Simulation summary

MgZnO<sub>2</sub> (Pmc2₁) containing 6.6×10²⁰ cm⁻³ Al dopants on Mg sites (Al occupancy of 3.12% of the Mg sites), neutral dopants arranged periodically in an ordered alloy, fixed undoped r2SCAN cell, without spin-orbit interaction by LAK on r²SCAN geometries (remark: not checked against measurements) -> doping-induced valence band edge shift (aligned at the host cores) -0.015 eV, unfolded weight at the valence band edge E<sub>v</sub> 95 %, projection of the VBM state onto Al 0.0 %, host-core-aligned shift of the conduction band minimum (CBM) with doping -0.051 eV, conduction-band-edge spectral weight after doping 99 %, fraction of the conduction band edge state on aluminum 0.7 %
reaction Si2Cl6* → SiCl2SiCl3* + Cl* on Si-terminated PtSi(011) (axes b < a < c) precovered with 3.8 CH2CHCH2 per nm², slab area 1.58 × 10⁻¹⁴ cm² per cell by RPBE//rev-vdW-DF2 (remark: the barrier may be too high, as the path starts above the reactants' lowest state; the barrier may be too low, as DFT didn't follow the whole path; the reactant is unbound in this method, so this means little) -> E<sub>a</sub> from the adsorbed reactant 1.15 eV